{"formula": "chlorine-containing Σ = 3 (111)[11̄0] symmetrical tilt (coherent twin) boundary in face-centred cubic Rh", "case": "solute coverage of 1.33 nm⁻²", "xc": "RPBE", "remark": "the same calculation in r2SCAN missed its lab check", "segregation energy from its most stable site in bulk Rh (negative if bound) (most stable site) [eV]": -0.10}
{"formula": "In diffusion along the Rh(111)/Ti-terminated TiN(111) coincidence interface", "case": "16:13 coincidence cell, rotation angle 13.9°, TiN strained by -0.4% and -0.4%", "xc": "r2SCAN", "remark": "this method missed its lab check; an idealized interface; metastable, as the host can rebuild around the defect", "segregation energy from its most stable site in bulk Rh (negative if bound) [eV]": -0.26}